Computed values

## La-substituted Pbca Hf₀.₅Zr₀.₅O₂ (antipolar orthorhombic), La/(all cations) = 6.25%, compensating O vacancy site fraction = 1.56%, epitaxial constraint: polar phase (111), biaxial strain 0%, orientation of lowest energy for this phase, 1 SQS, Hf₁₅Zr₁₅La₂O₆₃
r²SCAN+rVV10 results
effective coordination number of La: 6.5
mean bond length of La: 2.389 Å
effective coordination number of Hf: 6.8
mean bond length of Hf: 2.134 Å
effective coordination number of Zr: 6.6
mean bond length of Zr: 2.146 Å